Computed values

| Crystal | System | Theory | Remark | ΔBE(In 3d) relative to the In mean in the defect-free film [eV] |
|---|---|---|---|---|
| a-InGaZnO4 | In atom (neighbours O at 2.15, 2.16, 2.25, 2.34 and 2.42 Å; H at 1.79 Å; nearest metal Zn at 3.06 Å; 1.79 Å from the defect) at an O vacancy holding one H (charge -1; as H on metal; the missing O was bonded to 1 In, 1 Ga and 1 Zn; nearest metals In at 1.8 Å, Zn at 1.9 Å, Ga at 2.1 Å, In at 2.7 Å and In at 3.5 Å) | LAK ΔSCF on r²SCAN geometries | not checked against measurements; a learned potential made the glass; it may ionize in a larger cell; metals trap two of the electrons, and in HSE06 such forms are almost never as stable as charge +1; without the cell's charged background, about 0.2 eV higher per unit of positive charge | -0.28 |